DFT results

[the RPA on formation and cohesion (on r²SCAN's orbitals)] Zr5Os3C (P4/mmm): cohesive energy in the random-phase approximation = 7.57 eV/atom
[r2SCAN] Ti5NiN (Fd-3m) (remark: the magnetic order is undecided): maximum magnetic moment on an individual atom = 0.18 μB, μ_0M_s = 0.00 T, absolute spin polarisation at the Fermi level = 0.00 %, energy of the lowest non-ferromagnetic order relative to the ferromagnetic state = -1 meV per magnetic atom